Computed values

monoclinic Sc₄SiAsS₂ (No. 10), neutral Si vacancy (V_Si), 32-atom cell, μ_i = μ_i(pure element) by GGA-PBEsol -> defect formation enthalpy ΔH_f 1.50 eV
Hf6NbC7 (R-3m), neutral C interstitial, 42-atom cell, from the pure elements by HSE (remark: doubtful: it includes the strain energy of another functional's geometry) -> defect formation enthalpy ΔH_f 4.16 eV
triclinic In₃GaPSb₃ (No. 1), neutral interstitial In (Inᵢ), 32-atom cell, μ_i = μ_i(pure element) by OFR2 (remark: doubtful: it includes the strain energy of another functional's geometry) -> defect formation enthalpy ΔH_f 1.68 eV
tetragonal Sc₅Ag₄In intermetallic (No. 123), neutral Ag vacancy (V_Ag) (site 2 of 2), 40-atom cell, μ_i = μ_i(pure element) by r²SCAN -> defect formation enthalpy ΔH_f 1.46 eV
trigonal cesium iridium palladium oxide (Cs₂IrPdO₆) (No. 164), neutral Cs vacancy (V_Cs), 30-atom cell, μ_i = μ_i(pure element) by HSE (remark: not the ground state; doubtful: it includes the strain energy of another functional's geometry) -> defect formation enthalpy ΔH_f 5.37 eV
tetragonal strontium platinum nickel antimonide (Sr₂PtNi₃Sb₄) (No. 115), neutral Sb-on-Ni antisite defect (Sb_Ni) (5-fold site), 30-atom cell, μ_i = μ_i(pure element) by r²SCAN -> defect formation enthalpy ΔH_f 1.73 eV
trigonal sodium strontium tantalum oxide (NaSr₂Ta₃O₉) (No. 164), neutral O vacancy (V_O) (5-fold site), 30-atom cell, μ_i = μ_i(pure element) by SevenNet-0 (machine-learned potential) -> defect formation enthalpy ΔH_f 6.20 eV
rhombohedral barium chromium sulfide (Ba₃Cr₂S₆) (No. 167), neutral Cr vacancy (V_Cr) (site 2 of 2), 44-atom cell, μ_i = μ_i(pure element) by r²SCAN (remark: not the ground state) -> defect formation enthalpy ΔH_f 5.60 eV
In5GaAs6 (P3m1), neutral As vacancy (site 3 of 6), 36-atom cell, from the pure elements by r²SCAN -> defect formation enthalpy ΔH_f 2.78 eV
tetragonal cerium nickel silicide (CeNi₉Si₂) (No. 141), neutral Ni-on-Si antisite defect (Ni_Si), 24-atom cell, μ_i = μ_i(pure element) by r2SCAN+rVV10 (remark: doubtful: it includes the strain energy of another functional's geometry) -> defect formation enthalpy ΔH_f 2.47 eV
monoclinic silver chromium tantalum sulfide (Ag₂Cr₃TaS₈) (No. 10), neutral S vacancy (V_S) (next to 2 Ag and 3 Cr), 28-atom cell, μ_i = μ_i(pure element) by GGA-PBEsol (remark: not the ground state) -> defect formation enthalpy ΔH_f 1.87 eV
GaAl6N3P4 (R3m), neutral Ga-on-Al antisite (site 5 of 6), 42-atom cell, from the pure elements by mBEEF (remark: doubtful: it includes the strain energy of another functional's geometry) -> defect formation enthalpy ΔH_f 0.62 eV